We ran TASK on In3Na3SeS5 [P31m, No. 157] (at 2 GPa) and found that its computed electronic band gap is 3.03 eV.
When BaLa2SnO6 [R3] is calculated with WC, the computed Eg (direct) is 3.353 eV.
We ran vdW-DF2 on iridium silicide (IrSi2) [Fm-3m, No. 225] and found that its average DOS within approximately ±0.2 eV of the Fermi level is 0.433 states/eV per atom, its average Fermi velocity is 6.933 10⁵ m/s, its direction-averaged Drude plasma frequency is 6.276 eV and its orientationally averaged ρλ figure of merit is 9.724 10⁻¹⁶ Ω m².
When indium telluride (In2Te) [Cmcm, No. 63] (+2% biaxial strain in the (100) plane, other dimensions held) is calculated with DFT (r2SCAN) (remark: without LO-TO splitting), the ω_max(Γ) is 104 cm-1.